{"compound": "gaseous TaCl4(iPr-amd)", "system": "iPr-amd: N,N'-diisopropylacetamidinato", "method": "PBE0-D3(BJ)", "dipole moment μ [D]": 6.63, "HOMO energy level [eV]": -7.04, "calculated ε_LUMO − ε_HOMO [eV]": 4.19, "zero-point correction [kJ mol⁻¹]": 657.8, "molar entropy under standard conditions of pressure, 298 K [J/(mol K)]": 626, "strongest IR band position (harmonic) [cm^-1]": 1541}
{"compound": "conversion of the ring species cyclo[C(CC)CHCHCCHCH]* to cyclo[C(CC)CCHCCHCH]* with release of H* onto Ru(10-11)", "method": "harmonic transition-state theory on rev-vdW-DF2", "remark": "this method missed its lab check on barriers", "200 °C forward rate constant, log10(k/s⁻¹)": 6.4, "300 °C forward rate constant, log10(k/s⁻¹)": 7.6, "400 °C forward rate constant, log10(k/s⁻¹)": 8.5, "lg(k_rev/s⁻¹) at 300 °C, site-normalised, unit coverages": 7.5}
{"compound": "reaction FeH2(g) + e⁻ → FeH⁺(g) + H⁻(g) + e⁻", "method": "PBE0-D3(BJ)//ωB97X-D3(BJ)", "remark": "not checked against measurements", "thermodynamic threshold energy at 0 K [eV]": 9.65}
{"compound": "wurtzite AlN", "system": "Ga_Al center, BTE-RTA at 300 K, neutral defect density of 1e20 cm^-3", "method": "r²SCAN + T-matrix and Boltzmann transport", "remark": "this method missed its lab check", "upper cutoff frequency for 50% of the cumulative phonon thermal conductivity [THz]": 3.5, "phonon mean free path at 50% cumulative thermal conductivity [nm]": 440}
{"compound": "dysprosium-doped wurtzite GaN (8.33% of cation sites)", "system": "stress-free, single Ga44Dy4N48 special quasirandom structure, lowest-barrier path found without constraints for polarization reversal in 48 formula units", "method": "r²SCAN+rVV10", "remark": "not checked against measurements", "switching barrier Eb [meV per formula unit]": 102.2}
{"compound": "gaseous Os(OH)2", "system": "name: dihydroxoosmium", "method": "ωB97M-V//ωB97X-D3(BJ)", "remark": "not checked against measurements; a ground state's spin is unsure", "adiabatic ionisation energy [eV]": 8.11}
{"compound": "gas-phase dissociative ionization e⁻ + SeMe(SMe) → SeMe + SMe⁺ + 2 e⁻", "method": "CCSD(T)//ωB97X-D3(BJ)", "remark": "not checked against measurements", "thermodynamic threshold energy at 0 K [eV]": 11.59}
{"compound": "H2O2 + GeH2F(SiH3) → H2O + GeHF(OH)(SiH3) (in water)", "system": "1 M undissociated species in pure water, implicit solvent only", "method": "LC-ωPBE-D3(BJ)/SMD//B3LYP-D4", "remark": "checked against only a few measurements", "reaction Gibbs energy ΔrG at 25 °C [kJ mol⁻¹]": -378.1}
{"compound": "a Si dangling bond (backed by three O) near the interface of SiO2 on Si(001) (model 4)", "system": "3.3 Å into the amorphous SiO2 from interface 1, total charge 0, reaction: Si• + H2 → Si-H + H", "method": "HSE06", "remark": "one path at one site in one model; this method missed its lab check", "forward activation energy [eV]": 0.51}
{"compound": "V_O–SH complex near the a-SiO2/a-InGaZnO4 interface (model 2)", "system": "at a depth of 0.5 Å in amorphous InGaZnO4 from interface 1", "method": "HSE06", "remark": "one site in one model; the passivant doesn't stay bonded at the defect", "net spin moment, q = +1 [Bohr magnetons]": 0.00}
{"compound": "ClO⁺ formation from gas-phase ClOF (e⁻ + ClOF → ClO⁺ + F + 2e⁻)", "method": "CCSD(T)//ωB97X-D3(BJ)", "remark": "not checked against measurements", "thermodynamic threshold energy at 0 K [eV]": 12.34}
{"compound": "hydroxylated α-cristobalite SiO2(101) (4.9 OH/nm², single silanols)", "system": "etch step (*O)HfF3 + HCl(g) → *OH + HfClF3(g) (HCl breaking the last Hf-O back bond; once the site has reacted with 2 HF; Hf in place of the reacting Si atom; the site also has a dative bond to *OH), supercell cross-section 1.63 nm²", "method": "HSE06-D3(BJ)//r²SCAN+rVV10", "remark": "r2SCAN+rVV10 missed its lab check on barriers; a higher saddle may lie on the way; the products lie above the transition state; the reference surface relaxed to a lower form; the saddle covers only a later part of the step", "activation energy from the adsorbed state [eV]": 0.61, "transition state energy ETS referenced to the free reactants [eV]": 0.35, "max(E_later − E_earlier) over all pairs of states on the reaction pathway, desorption included [eV]": 1.45}
{"compound": "gas-phase reaction MoOCl4 + SiH3OH → Mo(OSiH3)(OH)Cl4", "system": "second reactant: a molecular model of a lone silanol, in its smallest model; surface modeled: silica", "method": "PBE0-D3(BJ)//ωB97X-D3(BJ)", "remark": "not checked against measurements", "enthalpy change of the reaction at 298 K [kJ mol⁻¹]": 23.1}
{"compound": "neutral loss of CF3 on electron ionization of gaseous Te(CF3)Cl (products: TeCl⁺ + CF3 + 2 e⁻)", "method": "r²SCAN-D4//ωB97X-D3(BJ)", "remark": "not checked against measurements", "thermodynamic threshold energy at 0 K [eV]": 10.71}
{"compound": "a shorted capacitor of polar (Pca21) Hf0.5Zr0.5O2 (001) between Rh(111) electrodes", "system": "8 cation planes thick, ordered alloy, fcc Rh strained to fit the film, abrupt single-domain model, polarization counted from cubic fluorite, planes counted from the interface that the polarization points away from", "method": "r²SCAN+rVV10", "remark": "not checked against measurements; the electrode is strained by up to 5.4%", "layer-resolved out-of-plane cation–anion polar shift (cation layer 2) [Å]": 0.30, "layer-resolved out-of-plane cation–anion polar shift (cation layer 3) [Å]": 0.31, "layer-resolved out-of-plane cation–anion polar shift (cation layer 4) [Å]": 0.31, "layer-resolved out-of-plane cation–anion polar shift (cation layer 5) [Å]": 0.32, "layer-resolved out-of-plane cation–anion polar shift (cation layer 6) [Å]": 0.32, "layer-resolved out-of-plane cation–anion polar shift (cation layer 7) [Å]": 0.34}
{"compound": "Mo5Si3", "space_group": "I4/mcm, #140", "system": "paired Mo and Si vacancies", "method": "PBEsol", "remark": "not checked against measurements", "pair binding energy (Si vacancy and Mo vacancy, energy released on pairing) [eV]": 0.00}
{"compound": "Zn-substituted polar orthorhombic ZrO2 with Zn on 3.12% of cation sites and 1.56% of the O sites vacant to compensate it", "system": "stress-free, one Zr31ZnO63 SQS, monodomain, 1 = long axis, 3 = polarization direction with fluorite as the nonpolar reference", "method": "r²SCAN+rVV10", "remark": "not checked against measurements", "piezoelectric modulus d33 [pm/V]": -2.2, "piezoelectric modulus d31 [pm/V]": -2.6, "piezoelectric modulus d32 [pm/V]": -3.6, "piezoelectric modulus d15 [pm/V]": -2.8, "piezoelectric modulus d24 [pm/V]": 8.6, "piezoelectric strain coefficient d33,f of a laterally clamped film, along c [pm/V]": -4.11}
{"compound": "gaseous Ni(SiH3)(acac)", "system": "acac: acetylacetonate", "method": "r²SCAN-D4//ωB97X-D3(BJ)", "remark": "the singlet is spin-contaminated, so the true gap may be twice this", "energy of the singlet state with respect to the triplet state [kJ mol⁻¹]": 31.2}
{"compound": "reaction cyclo[C(CH3)(NCH3)N(CH3)Si]* → SiN(C(CH3)(NCH3))(CH3)* on Ir(111)", "method": "harmonic transition-state theory on r²SCAN+rVV10//rev-vdW-DF2", "remark": "the same calculation in rev-vdW-DF2 missed its lab check on barriers", "200 °C forward rate constant, log10(k/s⁻¹)": 7.0, "300 °C forward rate constant, log10(k/s⁻¹)": 8.0, "400 °C forward rate constant, log10(k/s⁻¹)": 8.7, "log10(k_−1/s⁻¹), reverse step, T = 300 °C": 6.2}
{"compound": "Co(CH3NC(CH3)NCH2) adsorbed on Co/Si-terminated CoSi2(110)", "method": "rev-vdW-DF2", "remark": "this method missed its lab check", "formation energy w.r.t. Co(s) + CH4(g) + NH3(g) + H2(g) [eV]": 2.28}
{"compound": "the gas-phase oxidative addition Co(CO)3 + CH3CH2I → Co(C2H5)I(CO)3", "method": "ωB97M-V//ωB97X-D3(BJ)", "remark": "this method missed its lab check on activation energies; backside and radical paths weren't searched", "enthalpic barrier at 298 K from infinitely separated reactants along the doublet reaction path [kJ mol⁻¹]": 63.6}
{"compound": "one Nb atom on free-standing graphene with a 21.8° tilt boundary of pentagons and heptagons", "method": "HSE06+rVV10 on r²SCAN+rVV10 geometries", "remark": "the same calculation in r2SCAN+rVV10 missed its lab check", "binding strength at the deepest site, measured from the isolated atom (positive if bound) [eV]": 2.26, "energy of the transition state for crossing the sheet, with the free atom as zero [eV]": 2.54, "energy at the most stable site relative to an adatom on the pristine sheet [eV]": -1.06, "saddle-point energy for permeation through the sheet, relative to an adatom on the pristine sheet [eV]": 3.74}
{"compound": "isolated neutral Na–I atom pair", "system": "lowest-energy electronic solution found, head-on encounter, energy as ECM", "method": "scalar-relativistic PBE0", "remark": "not checked against measurements", "apsis of the collision at 1 eV [Å]": 1.911, "apsis of the collision at 3 eV [Å]": 1.809, "apsis of the collision at 10 eV [Å]": 1.587, "apsis of the collision at 30 eV [Å]": 1.299, "apsis of the collision at 100 eV [Å]": 1.000, "apsis of the collision at 300 eV [Å]": 0.766}
{"compound": "second intermediate in the cleavage of the Ge–O bond of the GeO2 cluster model GeCl3-OGeH3 by OH⁻ in aqueous solution", "system": "3 further explicit waters, etchant at 1 mol/L, associative path; at this point: adduct", "method": "ωB97M-V/SMD//B3LYP-D4", "WBI of the Ge–O bond to the leaving group": 0.66, "IAO charge on the central Ge atom [e]": 1.32, "net atomic charge of the leaving O from IAO population analysis [e]": -0.91}
{"compound": "porous organosilicate glass (SiCOH) with two methyl groups to three Si (modelled as Si27C18O45H54)", "system": "one Ar atom, at one cell's bottleneck, centred 2.87 Å from the nearest atom of the undisturbed glass, closest contact Ar to H 2.98 Å", "method": "r²SCAN+rVV10", "remark": "not checked against measurements; the glass is a bond-switching model; the top is approximate, as no saddle converged", "bottleneck energy of the easiest permeation path through the glass, relative to the permeant in vacuum [eV]": -0.09, "diffusion activation energy ED (maximum along the most favourable pathway through the glass, measured from the most stable site) [eV]": 0.08, "zero-point energy correction to the permeation barrier [eV]": 0.00}
{"compound": "reaction CH2C(C)O* + O* → CHC(C)O* + OH* on the Mo(111) surface", "method": "harmonic transition-state theory on RPBE//rev-vdW-DF2", "remark": "the barrier may be too low, as DFT didn't follow the whole path", "lg(kf/s⁻¹) at 200 °C, site-normalised, unit coverages": 0.8, "lg(kf/s⁻¹) at 300 °C, site-normalised, unit coverages": 2.9, "lg(kf/s⁻¹) at 400 °C, site-normalised, unit coverages": 4.4, "lg(k_rev/s⁻¹) at 300 °C, site-normalised, unit coverages": 6.0}
{"compound": "O2 adsorbed on the Si-terminated C54 TiSi2(111) surface", "method": "rev-vdW-DF2", "remark": "some starts fell apart, so it may be short-lived", "ΔE_ZPE upon adsorption [eV]": 0.04, "net Bader charge of the adsorbate [e]": -1.38, "work function change upon adsorption at one adsorbate per 1.36 nm² [eV]": 0.34, "top harmonic vibrational frequency of the adsorbed species [cm^-1]": 666}
{"compound": "Si0.5Ge0.5(100)-(2×1) with one H per dimer atom, after taking up 2.4 HCl per nm²", "system": "1.23 nm^2 surface supercell", "method": "r²SCAN+rVV10", "remark": "a rebuilt layer, which a real surface needn't reach; from a provisional projection; one random arrangement of the alloy", "average ICOHP of the Cl-Si bonds for added Cl coordinated to 1 Si [eV]": -7.25, "mean Cl-Si bond order (ICOBI) for added Cl bonded to 1 Si": 0.89}
{"compound": "HF/Y2O3(111) (bixbyite phase, coverage 6.2 nm⁻², clean starting surface)", "system": "1.94 nm^2 surface supercell", "method": "r²SCAN+rVV10", "remark": "a rebuilt layer, which a real surface needn't reach", "mean net atomic charge (Bader) before modification, surface Y that gains 1 added F neighbours [e]": 2.20, "avg. Bader partial charge, surface Y carrying 1 added F, after modification [e]": 2.25, "dbb(Y–O), mean over intact back bonds, before modification, surface Y bonded to 1 added F [Å]": 2.280, "mean bond distance from surface Y carrying 1 added F to its back-bonded O neighbors, intact bonds, after modification [Å]": 2.327}
{"compound": "isolated neutral Cs–Hf atom pair", "system": "lowest state found, E(AB) − E(A) − E(B)", "method": "scalar-relativistic ωB97M-V", "remark": "not checked against measurements", "E_int at R = 0.4 Å [eV]": 8451.5, "E_int at R = 0.45 Å [eV]": 5828.2, "E_int at R = 0.5 Å [eV]": 4155.6, "E_int at R = 0.6 Å [eV]": 2270.9, "E_int at R = 0.7 Å [eV]": 1299.6, "E_int at R = 0.8 Å [eV]": 772.2}
{"compound": "Σ9 (111)/(-1-15)[1-10] asymmetric tilt grain boundary in diamond-cubic Ge", "method": "r²SCAN", "distance of closest approach between Ge atoms [Å]": 2.40}
{"compound": "peroxide defect formed by hole self-trapping (charge state +2) in amorphous In-Ga-Zn-O (In:Ga:Zn = 1:3:2)", "system": "charge +2, as a peroxide ion, with O bonded to Ga at 1.87 Å, In at 2.21 Å, and O bonded to Zn at 1.92 Å, In at 2.56 Å", "method": "r²SCAN", "remark": "a learned potential made the glass; the holes would rather be in the valence band", "d_O–O [Å]": 1.493, "highest harmonic frequency from a partial Hessian of the defect atoms only [cm^-1]": 869, "mean q_Bader of that O [e]": -0.70}